First-principles data

monoclinic Nb₂PdTe₆ (C2/m)
functional: r²SCAN+rVV10
cell volume per atom: 27.3 Å^3/atom